| crystal | symmetry | functional | m_e* [m0] |
|---|---|---|---|
| GeSnS2 | Amm2, no. 38 | r²SCAN-L | 0.21 |
| KLi2P (potassium lithium phosphide) | R3m, no. 160 | PBEsol | 0.21 |